tetragonal CuCdOS in P4/nmm, No. 129 (+1.5% biaxial strain in the (100) plane, other dimensions held) was studied in SevenNet-0 (machine-learned potential), where its minimum optical phonon frequency ω_min at the Γ point (imaginary modes negative) equals 37.49 cm⁻¹. RbNaCdSe2 in I-4m2 was studied in PBEsol, where its minimum optical phonon frequency ω_min at the Γ point (imaginary modes negative) equals 42.01 cm⁻¹.